DFT results

According to HISS, the (0 1 0) surface of ScBi2AlO6 (P21/c) (8.4 Å film) has a computed band gap of 3.58 eV.
According to DFT (r2SCAN), neutral In_Y (site 2 of 2) in Y2Sc4InN7 (Imm2) (28-atom cell) has a mean outward shift of the defect site's first shell of neighbours of 0.000 Å and a largest shift of a host atom of 0.026 Å.
According to PET-OMat-S (machine-learned potential), NaAgIn2Te4 (I-42m) has an elastic constant C44 of 10.13 GPa, a Poisson's ratio (Hill average) of 0.356, a longitudinal speed of sound in a polycrystal of 2.873 km/s, a transverse speed of sound in a polycrystal of 1.358 km/s and an elastic Debye temperature of 136.4 K.
At the r²SCAN+D3(BJ) level, a 2D sheet of Sn2S3Se (Cm) (2 layers) shows a mean distance to the nearest neighbour of 2.592 Å, a height between the outermost atoms of 9.134 Å and a mean spacing of the layers of 6.058 Å.
According to optB88-vdW, Au_Ni in MgTiNi4 (F-43m) (1 in 16) has a density of states within about 0.4 eV of the Fermi level of 0.866 states/eV per atom.
At the hybrid DFT (HSE06) level, Ru3Rh2Co7 (P3m1) shows a density of states within about 0.4 eV of the Fermi level of 0.488 states/eV per atom, a spin polarisation near the Fermi level of -18.45 % and a largest spin moment on one atom of 2.319 μB.
According to r²SCAN+SOC, the (1 0 0) surface of La4BBrCl4 (C2/m) (8.6 Å film) has a work function of 2.76 eV.
At the DFT (r2SCAN) level, neutral Te_Se in K2Li2SeTe (P4mm) (48-atom cell, from the pure elements) shows a defect formation energy of 0.38 eV.